DFT results

HSE06 on r²SCAN geometries predicts that an O atom (bonded to 1 In and 2 Ga; 3.79 Å from the defect) at interstitial H (charge +1; as a hydroxyl; nearest metals Ga at 2.4 Å, Ga at 2.6 Å, Zn at 2.6 Å, Zn at 2.9 Å and Ga at 3.0 Å) in amorphous InGaZnO4 of low density (5.53 g/cm³) (remark: such values missed their lab check; a learned potential made the glass) has a ¹⁷O C_Q of 5.39 MHz.